Simulation summary

Task: estimate the PBEsol+SOC result for a (0001) thin film of Pb (slab thickness of about 12 Å).
Answer: mean density of states in a window of roughly ±0.2 eV centred on EF 0.574 states/eV per atom

Q: What does DFT-PBEsol give for GeNiPtSi(100) (Pmn2_1, no. 31) (7.0-Å-thick slab)?
A: The mean density of states in a window of roughly ±0.2 eV centred on EF is 0.471 states/eV per atom.

Task: estimate the optB86b-vdW result for rock-salt LuBi (Fm-3m).
Answer: mean density of states in a window of roughly ±0.2 eV centred on EF 0.149 states/eV per atom

Task: estimate the DFT (LDA) result for Ge2W (I4/mmm, no. 139).
Answer: mean density of states in a window of roughly ±0.2 eV centred on EF 0.282 states/eV per atom and mean Fermi speed 4.634 10⁵ m/s

Q: What does DFT (LDA) give for a 2D sheet of FeSe (P4/nmm, no. 129) (thickness of 2 layers) (remark: doubtful)?
A: The mean density of states in a window of roughly ±0.2 eV centred on EF is 0.725 states/eV per atom.

Task: estimate the DFT (LDA) result for Sb2SnZn(11-20) (R3m, no. 160) (8.9-Å-thick slab) (remark: doubtful).
Answer: mean density of states in a window of roughly ±0.2 eV centred on EF 0.098 states/eV per atom

Q: What does DFT-PBEsol give for BNi2(101) (I4/mcm, no. 140) (8.0-Å-thick slab)?
A: The mean density of states in a window of roughly ±0.2 eV centred on EF is 0.615 states/eV per atom.

Task: estimate the DFT-PBE result for orthorhombic GeNi(010) (3.4-Å-thick slab).
Answer: mean density of states in a window of roughly ±0.2 eV centred on EF 0.757 states/eV per atom